Computed values

A Ga atom (bonded to 4 O; to 5 O without the defect; 2.57 Å from the defect) at interstitial H (charge +1; as a hydroxyl; nearest metals Ga at 2.6 Å, Zn at 2.6 Å, In at 2.7 Å, In at 2.7 Å and In at 2.7 Å) in amorphous In-Ga-Zn oxide (In:Ga:Zn = 2:3:1) was studied in LAK on r2SCAN geometries (remark: such values missed their lab check; a learned potential made the glass; the structure isn't a minimum in HSE06; includes a lasting rearrangement of the glass), where its ⁷¹Ga C_Q equals 32.1 MHz.
Within binary-encounter-Bethe (BEB) theory on G0W0 levels//ωB97X-D3(BJ), gaseous BBr2(SH) (name: dibromo(sulfanyl)borane) (remark: not checked against measurements) is found to have an electron-impact TICS at 12 eV of 0.621 Å², an electron-impact TICS at 15 eV of 2.78 Å², an electron-impact TICS at 20 eV of 6.44 Å², an electron-impact TICS at 30 eV of 10.9 Å², an electron-impact TICS at 50 eV of 14.0 Å² and an electron-impact TICS at 70 eV of 14.2 Å².
Within RPBE//r2SCAN+rVV10, the removal of one surface atom as GeO(g) on Cl-capped Ge(111) (Cl:Ge = 1:1 in the top layer) carrying 2.4 adsorbed O per nm² (A = 1.25 nm² per surface cell) (remark: not checked against measurements; a rebuilt layer, which a real surface needn't reach; an upper bound) is found to have a removal energy of the most easily removed site found, with surface species providing any ligands of 0.84 eV.
V_N–Be_Al in aluminium nitride (AlN) (most stable configuration of each charge state) was studied in HSE (remark: not checked against measurements), where its algebraically smallest eigenvalue of Pij, the elastic dipole tensor, in the 0 charge state (positive if the crystal expands) equals -9.2 eV, its median of the three elastic dipole tensor eigenvalues for the defect with charge 0 (positive when the crystal tends to expand) equals -9.1 eV and its highest principal component of the elastic dipole tensor, P_max (charge state 0, positive for expansion of the host) equals -0.9 eV.
Zr_Al–F_O in alpha-aluminum(III) oxide (R-3c) (charge +1, spin 1/2, about C1 symmetry, nucleus: Al with 6 O at 1.83 to 1.98 Å, 3.56 Å from the atom with the most spin) was studied in DD-PBE0 on HSE06 geometries (remark: the isotropic part lacks core polarization), where its isotropic ²⁷Al HFCC equals 11.4 MHz and its b(²⁷Al) = (A∥ − A_iso)/2 equals 0.90 MHz.
Within rev-vdW-DF2, SiH3SiH2SiH2/Si-terminated CoSi2(111) with an Cl precoverage of 9.0 nm⁻² (lateral cell area: 1.12 nm²) (remark: this method missed its lab check on clean surfaces; the surface itself rearranges; the layer rearranges into a higher form than its reference, and a lower one may exist; a pose with a barely broken bond is lower; an adsorbed state may be short-lived; may include a further rebuilding of the surface; the clean surface was searched harder than the layer) is found to have a change in E_ads with respect to the pristine surface (positive = less strongly bound) of 1.46 eV.
The reaction GaCH3(g) + H* → GaH(CH3)* (insertion in a surface bond) at a surface N atom on H-covered InN(000-1) (H on three top atoms in four, 1.30 nm² cell) was studied in HSE06-D3(BJ)//r2SCAN+rVV10 (remark: not checked against measurements), where its adsorption energy before reaction (negative if bound) equals -1.63 eV and its reaction energy ΔE, separated reactants → product equals -1.38 eV.
Within GGA-PBEsol, the band of the Si-O stretch of OH bonded to Si (mixed with the motion of the slab's own bonds; the higher in wavenumber of 2 such; one mode per cell) at the reacting site before the step O-HfCl3* + H2O2 → O-HfCl2(OOH)* + HCl (earlier: HfCl4 binds at O-H and loses Cl as HCl) on α-cristobalite SiO2(101) with a single-silanol density of 4.9 nm⁻² (A_cell = 1.6 nm²) is found to have a bond length averaged over the stretching bonds of 1.619 angstrom.
Within rev-vdW-DF2, H2 on F/Ru(0001) at an F precoverage of 11.8 atoms/nm² (lateral cell area: 1.02 nm²) (remark: this method missed its lab check on clean surfaces; it may split as it lands; it binds differently on the clean surface) is found to have a change in E_ads with respect to the pristine surface (positive = less strongly bound) of 0.47 eV.
the reaction Co(CO)3(NO)* → Co(CO)3* + NO* on Co/Si-terminated CoSi(100) precovered with 3.4 CO per nm² (lateral cell area: 1.17 nm²) was studied in harmonic transition-state theory on optB88-vdW//rev-vdW-DF2 (remark: the same calculation in rev-vdW-DF2 missed its lab check on clean surfaces' barriers; an adsorbed state may be short-lived; it may split as it lands; the barrier may be too high, as the path starts above the reactants' lowest state; may be too fast, as any rise to the separated fragments isn't counted), where its log10(kf/s⁻¹) at 200 °C equals 7.6, its log10(kf/s⁻¹) at 300 °C equals 8.5 and its log10(kf/s⁻¹) at 400 °C equals 9.1.
Within r2SCAN on r2SCAN+rVV10 geometries, a free-standing (101) film of 8 cation layers cut from polar orthorhombic (Pca21) HfO2 (polar axis c, at -1.5% biaxial strain, bare) (remark: not checked against measurements) is found to have an energy of the corresponding bulk at the same strain with respect to unstrained monoclinic (P21/c) bulk of 88.0 meV per cation.
Within harmonic transition-state theory on optB88-vdW//rev-vdW-DF2, cleavage of SiH4* into SiH3* + H* on a TaSi2(10-12) slab terminated by Si and pre-covered by 7.9 CH3O per nm² (lateral cell area: 1.53 nm²) (remark: the same calculation in rev-vdW-DF2 missed its lab check on clean surfaces' barriers; the surface itself rearranges; the layer rearranges into a lower form than its reference; an adsorbed state may be short-lived; it may split as it lands; the layer has a lower arrangement that the search missed; counts from the reactant's rearranged layer; the top may be too high, as its layer is in a higher form than the reactant's; the search may have missed a lower arrangement of the layer; may include a further rebuilding of the surface) is found to have a log10(kf/s⁻¹) at 200 °C of 5.1, a log10(kf/s⁻¹) at 300 °C of 6.0 and a log10(kf/s⁻¹) at 400 °C of 6.6.
Within optB86b-vdW, a bilayer of ZrSSe (Se-Zr-S from the bottom) on SnS2 in AbC BaC stacking (sites lettered from the bottom, anions in capitals, strained to a common lattice) (remark: not checked against measurements) is found to have an electrostatic potential of the top vacuum region relative to the bottom one of -28.6 mV, an ω_shear (rigid layers) of 18.9 cm^-1 and a layer-breathing mode (LBM) frequency for rigid layers of 34.4 cm^-1.
Within HSE, Os_Ti in rutile titanium(IV) oxide (charge +3, spin 1/2, about D2h symmetry, nucleus: O with 3 Ti at 1.93 to 2.00 Å, 3.5 Å from the atom with the most spin, mean of 4 alike) is found to have a ¹⁷O A_iso of -0.13 MHz, an anisotropic ¹⁷O hyperfine coupling constant b (A∥ = a + 2b) of -0.70 MHz, an atomic spin population (Voronoi partitioning) of 0.003 electrons and a net p-electron spin within the atom's projector augmented-wave sphere of 0.002 electrons.
the reaction Hf(HN(CH3)2)(N(CH3)2)(NH2)(Cp)* → Hf(N(CH3)2)(NH2)(Cp)* + HN(CH3)2* on Hf/N-terminated HfN(100) was studied in r2SCAN+rVV10//rev-vdW-DF2 (remark: the same calculation in rev-vdW-DF2 missed its lab check; the barrier may be far too high, as the path may not begin at the reactant's lowest pose; no saddle, as the path falls straight to the products), where its proposed-path barrier height above the adsorbed initial state equals 0.73 eV.
the reaction CH2CH* → C2H2* + H* on Si/Ti-terminated Ti5Si3(0001) was studied in optB88-vdW//rev-vdW-DF2 (remark: the same calculation in rev-vdW-DF2 missed its lab check; the program warned about an electronic state; no saddle, as the path falls straight to the products), where its proposed-path barrier height above the adsorbed initial state equals 0.00 eV.
near-interface Ti_Si in SiO2/4H-SiC (polar faces) (1.3 Å into the amorphous SiO2 from interface 2, the C face, (000-1), of 4H-SiC against SiO2, at a site bonded to 1 C + 3 O, Fermi level at the VBM of 4H-SiC, against hcp Ti and Si) was studied in HSE (remark: one site in one model; a hybrid's energy for a metal is a doubtful reference; not checked against measurements), where its formation energy (q = 0) equals 0.44 eV and its formation energy (q = -1) equals 3.95 eV.
Within rev-vdW-DF2//r2SCAN+rVV10, the reaction N-H* + SiCl4 → N-SiCl3* + HCl (first ligand exchange) on TiN(111) with a full monolayer of NH in the next-layer N positions (lateral cell area of 0.93 nm²) (remark: not checked against measurements) is found to have an adsorption energy before reaction (negative if bound) of -0.35 eV, a reaction energy after desorption of the gaseous product, relative to the separated reactants of -0.53 eV, a ΔE_rxn from the separated reactants to the separated products, at the most favourable site found of -0.62 eV, an energy of the adsorbed products relative to the separated reactants, before desorption of -0.82 eV and a ΔE_des of the gaseous product of 0.29 eV.
the product complex of the gas-phase ligand exchange Rh(hfac)(CO)2 + SiH(CH3)3 → RhH(CO)2 + Si(CH3)3(OC(CF3)(CHC(CF3)(O))) (singlet; hfac: hexafluoroacetylacetonate) was studied in ωB97X-D3(BJ), where its distance between the Si and O atoms that become bonded in the reaction equals 1.72 angstrom and its Mayer bond order of the new Si–O bond made by the reaction equals 0.84.
Within r²SCAN, an In atom (bonded to 5 O; to 6 O without the defect; 2.62 Å from the defect) at an O vacancy holding one H (charge +1; as H on metal; the missing O was bonded to 1 In and 2 Ga; nearest metals Ga at 1.8 Å, Ga at 2.0 Å, In at 2.6 Å, In at 3.3 Å and In at 3.3 Å) in amorphous InGaO_x (In/Ga = 2/1) (remark: such values missed their lab check, which had only other elements; a learned potential made the glass) is found to have a C_Q(¹¹⁵In) of 164 MHz and an asymmetry parameter of the nuclear quadrupole interaction of 0.31.
Within GGA-PBEsol, tetragonal (P42/nmc) Hf0.5Zr0.5O2 with K on 6.25% of the cation sites and compensating vacancies on 4.69% of the O sites (stress-free, one quasi-random Hf15Zr15K2O61 cell) (remark: not checked against measurements; the tetragonal cell is distorted, and is tetragonal only on average) is found to have a shortest cell edge in the pseudocubic setting of 5.105 angstrom, an intermediate pseudocubic lattice parameter of 5.110 angstrom and a pseudocubic long-axis length of 5.149 angstrom.
Within RPBE on rescaled r2SCAN geometries, S at a vacancy trap on the Ru sublattice of Ru2Al3 (I4/mmm) (S coordinated by 4 Ru and 5 Al, one Al displaced from its site onto the Ru sublattice, vacancy formation energy included, S referenced to S2 gas and removed Ru to elemental Ru) (remark: not checked against measurements) is found to have a solution energy E_sol excluding zero-point energy of 1.14 eV and a solution energy including r2SCAN zero-point energy of 1.18 eV.
Ta_i in 4H-carborundum (4H polytype, charge +2, spin 1/2, about Cs symmetry, nucleus: Si with 4 C at 1.84 to 2.01 Å and 1 Ta at 2.51 Å, 2.51 Å from the atom with the most spin, mean of 2 alike) was studied in HSE (remark: the isotropic part lacks core polarization), where its weakest principal silicon-29 hyperfine coupling equals 13.2 MHz, its intermediate-magnitude principal value of the ²⁹Si hyperfine tensor equals 16.7 MHz and its ²⁹Si HF tensor principal value Aii (largest in magnitude) equals 18.1 MHz.
Within harmonic transition-state theory on RPBE//rev-vdW-DF2, SiH2I2(ads) → SiHI2(ads) + H(ads) on NbSi2(10-12) (Si termination, Br precoverage 6.5 nm⁻²) (lateral cell area: 1.53 nm²) (remark: the surface itself rearranges; the layer rearranges into a higher form than its reference, and a lower one may exist; the barrier may be far too high, as the top wasn't joined to the reactant; no saddle, as the path falls straight to the products; the reactant is unbound in this method, so this means little) is found to have a log10(kf/s⁻¹) at 200 °C of -10.1, a log10(kf/s⁻¹) at 300 °C of -6.1 and a log10(kf/s⁻¹) at 400 °C of -3.4.
Within PBE0-D3(BJ)/SMD//B3LYP-D4, Ge–O rupture in Ge(GeH3)3–OGeH3 by HCl in aqueous medium (cluster model, native GeOx) (reactants plus 3 explicit H2O, preformed etchant complex conc. 1 M, associative mechanism) (remark: this method missed its lab check; the change with temperature is unreliable; rough, as its top isn't a saddle) is found to have a base-10 logarithm of the per-bond Eyring rate in s⁻¹ at 80 °C and a pre-associated etchant concentration of 1 mol L⁻¹ of 6.6.
A C atom (bonded to H, 2 C and Ru, and to Ni of the surface) of intact adsorbed RuCp2 on bare Pnma-NiSi(010) (shortest cell edge along b) (θ = 0.89 nm⁻²) was studied in r2SCAN on r2SCAN+rVV10 geometries (remark: the thin slab distorts; the surface is metastable, as it has a lower form; partly dissociated, with a bond stretched by over 18%), where its ground-state partial charge on C from Bader analysis equals -0.20 e, its C Bader charge (core-hole state, incl. hole charge) equals -1.19 e and its core-hole-induced increase in the adsorbate's Bader electron count (overestimates CT) equals 0.79.
Within HSE06 on r2SCAN geometries, an O atom (bonded to 1 In and 2 Ga; 3.46 Å from the defect) at interstitial H (charge -1; as a hydroxyl; nearest metals Ga at 2.5 Å, Ga at 2.6 Å, In at 2.8 Å, Ga at 2.8 Å and Ga at 3.6 Å) in amorphous In-Ga-Zn oxide (In:Ga:Zn = 1:4:1) (remark: such values missed their lab check; a learned potential made the glass; metals trap two of the electrons, and in HSE06 such forms are almost never as stable as charge +1) is found to have a ¹⁷O quadrupolar coupling constant C_Q of 4.86 MHz.
Within RPBE-D3//r2SCAN+rVV10, N2 adsorbate on Si(111) with a complete Si–Cl termination layer (adsorbed without dissociation, 0.87/nm²) (remark: not checked against measurements) is found to have an energy of adsorption, negative when adsorption is favorable of -0.09 eV.
Within HSE, a Ge vacancy near the interface of GeO2 on Ge(001) (7.9 Å into the Ge from interface 1, at a site bonded to 4 Ge) (remark: one site in one model; not converged with the cell's size; this method missed its lab check) is found to have a vertical charge transition level above the Ge VBM (charge -1 → -2) of 0.36 eV, a reorganization energy in the final charge state, q = -1 → -2 of 0.19 eV, a vertical charge transition level above the Ge VBM (charge -2 → -1) of 0.02 eV, a reorganization energy in the final charge state, q = -2 → -1 of 0.16 eV and a total mass-weighted displacement, -1/-2 of 4.8 amu^½ Å.
Within optB86b-vdW on r2SCAN geometries, solute V atoms in titanium trialuminide (TiAl3) (I4/mmm) (rich limits from the elemental reference phases or the onset of spontaneous vacancy formation, neglecting secondary compound phases) (remark: the same calculation in r2SCAN missed its lab check; this route is in doubt) is found to have an equilibrium activation energy for diffusion by the Al vacancy mechanism, relative to its most stable site (Ti-rich limit) of 2.82 eV and a Q (V_Al mechanism, equilibrium, Al-rich, from the most stable site) of 5.28 eV.
Within harmonic transition-state theory on optB88-vdW//rev-vdW-DF2, the reaction RuO4* → RuO3* + O* on Ru/Si-terminated CsCl-type RuSi(110) precovered with 16.5 Ru per nm² (0.97 nm² cell) (remark: the same calculation in rev-vdW-DF2 missed its lab check on clean surfaces' barriers; the surface itself rearranges; the program warned about an electronic state; may be too fast, as any rise to the separated fragments isn't counted) is found to have a log10 of the reaction probability per incident gas molecule at 300 °C of 0.0.
Within r2SCAN+rVV10, vacancy-compensated Er-doped Pca2₁ Hf0.5Zr0.5O2, Er on 6.25% of cation sites and vacancies on 1.56% of O sites ((111)-oriented film at -2% epitaxial strain, biaxial, one Hf15Zr15Er2O63 special quasirandom structure, uniform switching through the Pbcm phase, oxygen ions passing through the cation planes) (remark: 4f levels left out) is found to have a transition-state volume per cation of 32.53 Å³ and a calculated band gap (at the transition state) of 3.75 eV.